Calculated properties

Formula; System; Theory; Remark; Formation energy, charge state +2 [eV]
O vacancy near the o-HfO2(100)/a-SiO2 interface; 2.1 Å into the amorphous SiO2 from interface 2, at a site bonded to 2 Si, Fermi level at the VBM of orthorhombic HfO2, against O2 molecules; HSE06; "one site in one model; not converged with the cell's size; not checked against measurements"; 2.13